{"formula": "[Y(C2H3O2)2(H2O)5]⁺ dissolved in water", "case": "tricapped trigonal prismatic, singlet, ligand bound by 4 carboxyl O; ligand, in any protonation state: acetate", "xc": "ωB97M-V/SMD//B3LYP-D4 with no outer waters", "IAO partial charge of Y [e]": 1.41, "mean intrinsic atomic orbital charge per acetate ligand [e]": -0.61, "IAO group charge averaged over the water ligands [e]": 0.16, "most positive H atomic charge (IAO) [e]": 0.430}